DFT results

Q: What does ωB97X-V give for the transition state of the gas-phase reaction MoO2(acac)2 + SiH3NHSiH3 → MoO2(N(SiH3)2)(acac) + Hacac (singlet path; second reactant: a molecular model of an imide bridge; surface modeled: silicon nitride; Hacac: acetylacetone (enol), acac: acetylacetonate)?
A: The Mo-O distance (breaking bond) is 2.20 Å, the Mo-O Mayer bond order (breaking bond) is 0.34, the H-N distance (breaking bond) is 1.34 Å, the H-N Mayer bond order (breaking bond) is 0.35, the Mo-N distance (forming bond) is 2.10 Å and the Mo-N Mayer bond order (forming bond) is 0.68.

Task: estimate the ωB97X-D3(BJ) result for the protolytic cleavage of a ligand from MoI4 by CH3CH(CH3)OH yielding Mo(CH3CH(CH3)O)I3 and HI in the gas phase.
Answer: Mo-O distance (new bond in the first product) 1.82 Å, Mo-O Mayer bond order (new bond in the first product) 1.07, Hirshfeld charge on the Mo in the first product 0.48 e, H-I distance (new bond in the second product) 1.61 Å and H-I Mayer bond order (new bond in the second product) 0.99